Computed values

With r²SCAN ΔSCF on HSE06 geometries, we obtain for a C atom (bonded to 1 Cl at 1.77 Å and 3 Si at 1.87 to 1.88 Å; bonded to the added Cl; 1.0 Å into the 4H-SiC from the interface at the C face (000-1) of 4H-SiC) at a C dangling bond (backed by three Si) with added Cl (charge 0; 0.1 Å into the 4H-SiC from the interface at the C face (000-1) of 4H-SiC) in a stack of SiO2/4H-SiC (polar faces) (remark: atoms' shifts narrowly missed their lab check; one small model of the interface) a C 1s binding energy minus its average over interior sites of the 4H-SiC without the defect of 1.45 eV.
With r²SCAN ΔSCF on r²SCAN+rVV10 geometries, we obtain for a C atom (in C12H14Hf; bonded to H, 2 C and Hf; one of 8 alike) of the adsorbed product of the step O-H* + O-Hf(MeCp)2(OMe)* → (O)2Hf(MeCp)2* + MeOH (earlier: Hf(MeCp)2Me(OMe) binds at O-H and loses Me as CH4) on amorphous SiO2 with 4.1 OH per nm² (coverage 0.69 per nm²) (remark: not checked against measurements; one small patch, and a learned potential made the glass; the surface is metastable, as it has a lower form; the product may have lower forms) a core-level C 1s binding-energy shift (relative to C bonded to H, 2 C and Hf in gaseous Hf(MeCp)2Me(OMe), a mean over 4 such atoms) of 0.40 eV, an initial-state part of the C 1s shift (relative to C bonded to H, 2 C and Hf in gaseous Hf(MeCp)2Me(OMe), a mean over 4 such atoms) of 0.94 eV and a final-state (screening) part of the C 1s shift (relative to C bonded to H, 2 C and Hf in gaseous Hf(MeCp)2Me(OMe), a mean over 4 such atoms) of -0.54 eV.